DFT results

gas-phase reaction SiBr3CH3 → SiBr3 + CH3 / CCSD(T)//PBE0-D3(BJ) (remark: not checked against measurements) / reaction enthalpy at 298 K 378.0 kJ/mol
a-Al₂O₃-coated a-InGa₃Zn₂O₈, O atom (bonded to 3 Al at 1.80 to 1.89 Å; 4.8 Å into the amorphous Al2O3 from the interface) in a stack / PBEsol ΔSCF on HSE06 geometries (remark: atoms' shifts narrowly missed their lab check; one small model of the interface; includes this model's interface dipole) / O 1s core-electron binding energy shift (ΔCEBE), with the a-InGa₃Zn₂O₈ interior average set to zero -0.35 eV / initial-state O 1s core-level shift with respect to the average line position inside the a-InGa₃Zn₂O₈ -1.39 eV / screening contribution to the O 1s binding energy shift relative to the average in the amorphous InGa₃Zn₂O₈ interior 1.04 eV
Cu(111) (clean surface), surface Cu atom (bonded to 9 Cu, and to 2 Si of the adsorbate; 0.1 Å above the adsorbate-free surface's top heavy atom) beside intact adsorbed Si2H6, at a coverage of 1.14/nm² / r2SCAN on r2SCAN+rVV10 geometries (remark: partly dissociated, with a bond stretched by over 18%; at best metastable, as a reacted form is lower) / initial-state Bader charge of Cu (no core hole) -0.19 e / Bader charge on core-ionised Cu, counting the hole's positive charge 0.38 e
P21/c Hf₀.₅Zr₀.₅O₂ with 12.5% of the cations replaced by Ga, charge-balanced by O vacancies at 3.12% site concentration, coherent with the (111) plane of the polar phase at 0% biaxial strain, in its own most stable orientation, one SQS supercell (Hf₁₄Zr₁₄Ga₄O₆₂) / r2SCAN+rVV10 (remark: the monoclinic phase is strongly distorted) / average volume per cation 34.83 Å3 / mean in-plane stress (tensile positive) 4.2 GPa
C in place of Si close to the boundary between the SiO₂ film and the 4H-SiC(11̄00) substrate, in 4H-SiC, 2.0 Å from interface 1, site coordinated by 4 C / r²SCAN (remark: one site in one model; the same calculation in HSE06 missed its lab check) / U_eff (q = 0) 2.25 eV / U_eff (q = -1) 0.64 eV
SiH₂Br₂_ads → SiHBr₂_ads + H_ads on silicon-terminated tetragonal MoSi₂(112) / RPBE//rev-vdW-DF2 (remark: not checked against measurements) / reaction energy E_rxn, non-interacting separate adsorbates -1.17 eV
pair of neutral Sr and Mo atoms in vacuum, lowest state found, impact parameter b = 0, vs. E_cm / scalar-relativistic PBE0 (remark: not checked against measurements) / distance of closest approach at 1000 eV 0.651 Å / distance of closest approach at 3000 eV 0.4655 Å
orthorhombic Pca2₁ HfO₂, on a (001) polar-phase template at +2% epitaxial strain, each phase in its own minimum-energy orientation / HSE06 on r2SCAN+rVV10 geometries (remark: not checked against measurements) / highest occupied electronic level measured from that of the polar Pca2_1 film, with energies lined up at the anions -0.03 eV / ΔE_CBM vs polar Pca21 film (anion alignment) -0.06 eV